| compound | symmetry | system | observed | functional | remark | result |
|---|---|---|---|---|---|---|
| wurtzite aluminum nitride(10-10) | P63mc, #186 | t_film = 8.1 Å | AlN (P63mc): electron affinity = 1.9 eV | r2SCAN+D3(BJ) | - | electron affinity (EA) 2.83 eV |
| hexagonal ordered Rb0.5K0.5Ba3 | P-6m2, #187 | - | - | r2SCAN meta-GGA | - | density of electronic states g(E) within roughly 0.4 eV on either side of the Fermi level 1.532 states/eV per atom; highest Γ-point phonon frequency of the simulation cell 85.37 cm^-1 |
| rhombohedral ordered In0.5Al0.5As0.375P0.125Sb0.5 | R3m, #160 | - | - | DFT (PBE) | - | mixing enthalpy with respect to R3m InAlAsSb and R3m InAlPSb 1.158 meV per atom |
| orthorhombic ordered PdGe0.5Si0.5(0 1 0) | Pmc21, #26 | t_film = 12.3 Å | - | DFT (PBE) | - | density of electronic states g(E) within roughly 0.2 eV on either side of the Fermi level 0.458 states/eV per atom |
| B1 titanium carbide(0 0 1) | - | t_film = 13.0 Å | - | LDA (VWN) | - | density of electronic states g(E) within roughly 0.2 eV on either side of the Fermi level 0.137 states/eV per atom |
| orthorhombic cesium selenide(0 0 1) | Pnma, #62 | t_film = 10.7 Å | - | r2SCAN meta-GGA | - | IP 2.81 eV |
| 4H-silver(0001) | - | t_film = 4.8 Å | - | DFT (PBEsol) | doubtful | density of electronic states g(E) within roughly 0.2 eV on either side of the Fermi level 0.297 states/eV per atom |
| orthorhombic Si6 V1 W2(0 0 1) | Fmmm, #69 | t_film = 20.4 Å | - | RPBE | - | density of electronic states g(E) within roughly 0.2 eV on either side of the Fermi level 0.462 states/eV per atom |